Cu2GeHgSe2Te2 in C2, Te-site As, 1 in 8; r2SCAN+SOC; electronic DOS in a window of about ±0.4 eV centered on the Fermi energy: 0.285 states/eV per atom
AlGa2In3Sb6 in P2, neutral In-site vacancy (site 1 of 2), 24-atom cell, from the pure elements; HSE (remark: doubtful: it includes the strain energy of another functional's geometry); formation enthalpy: 3.02 eV
InGa4P5 in R3m; MACE-MPA-0+D3(BJ) (machine-learned potential); G_Hill: 38.06 GPa; Young's modulus E in the Hill approximation: 98.53 GPa; second-order elastic constant C11: 136.8 GPa; second-order elastic constant C12: 54.40 GPa; second-order elastic constant C13: 47.22 GPa; second-order elastic constant C33: 147.4 GPa
Na2BiSbTe4 in P2/m, neutral Te vacancy (next to 2 Bi, 3 Na and 1 Sb), 32-atom cell; r2SCAN+D3(BJ)-ATM+SOC; calculated widest DOS gap near the Fermi level E_F: 0.347 eV; calculated HOMO-LUMO energy gap ΔE_HL: 0.347 eV
GaMg14Sn in P4/mmm, neutral interstitial Ga, 32-atom cell; r²SCAN; electronic DOS in a window of about ±0.4 eV centered on the Fermi energy: 0.365 states/eV per atom
RbCaBrI2 in P21/m, (010) surface, 6.9 Å film; HSE; EA: 2.20 eV
InNiGe in F-43m, neutral Ni-on-Ge antisite, 24-atom cell; DFT-LDA; electronic DOS in a window of about ±0.4 eV centered on the Fermi energy: 0.511 states/eV per atom
Al3CuRu in I4mm; GGA-PBEsol; ΔE_f: -0.42 eV atom⁻¹